Computed values

When an O atom (bonded to 1 In and 2 Zn; 1.68 Å from the defect) at interstitial H (charge +1; as a hydroxyl; nearest metals Zn at 2.4 Å, Zn at 2.4 Å, In at 2.6 Å, Zn at 2.7 Å and In at 2.9 Å) in amorphous InGaZnO4 generated with a cooling rate of 3 K/ps is calculated with HSE06 on r2SCAN geometries (remark: such values missed their lab check; a learned potential made the glass), the quadrupole coupling C_Q of ¹⁷O is -3.67 MHz.